Calculated properties

crystal, symmetry, case, functional, remark, εs, lab value
tetragonal lanthanum orthoniobate, -, -, r2SCAN, -, 16.8, "LaNbO4 (C2/c): static permittivity 20 (ceramic, at microwave frequency)"
BaInSb, Cmc21, -, r2SCAN, doubtful, 17.2, -
RbNaCdO2, C2/m, -, PBEsol, doubtful, 11.0, -
rock-salt CaO, Fm-3m, -1.6% uniaxial strain along [110], r2SCAN+D3(BJ), -, 13.3, "unstrained CaO (Fm-3m): static permittivity 11.8 (ceramic, at 1 MHz)"